First-principles data

Task: estimate the DFT-PBEsol result for PtCoO$_{2}$ [R$\bar{3}$m].
Answer: mean atomic volume 10.1 Å³/atom

Task: estimate the DFT-r2SCAN result for In2Se2TeS [C2/m] (2 + 2 superlattice).
Answer: mean atomic volume 27.1 Å³/atom

Q: What does DFT-HSE06 give for MgPb$_{2}$SnSe$_{2}$S$_{2}$ [Cm] (SL with (m, n) = (1, 1))?
A: The mean atomic volume is 25.2 Å³/atom.

Q: What does MS-B86bl give for Ta$_{4}$W$_{2}$TiAl [P4/mmm] (SL with (m, n) = (1, 1))?
A: The mean atomic volume is 16.9 Å³/atom.

Q: What does DFT-r2SCAN give for Sr3Ca3SeTeS4 [C2] (2:2 superlattice)?
A: The mean atomic volume is 27.5 Å³/atom.

Q: What does DFT-HSE06 give for AlGaTeSSe [Cc] (SL with (m, n) = (1, 1))?
A: The mean atomic volume is 29.0 Å³/atom.

Task: estimate the DFT-PBEsol result for IrCo$_{2}$Ni$_{2}$ [P4/m] (SL with (m, n) = (1, 1)).
Answer: mean atomic volume 11.2 Å³/atom

Q: What does MACE-MPA-0 (machine-learned potential) give for ordered Ru$_{2}$Si$_{0.5}$Ge$_{0.5}$ [P2$_{1}$/c] (SL with (m, n) = (2, 2))?
A: The mean atomic volume is 13.6 Å³/atom.